Simulation summary

compound & symmetry & method & DFT+Gutzwiller mass renormalization & RMS local magnetic moment along one axis on the most magnetic site (Gutzwiller approximation) [μB] \\
\hline
ReWTa2 & Fm-3m & r2SCAN+Gutzwiller & 1.03 & 1.654 \\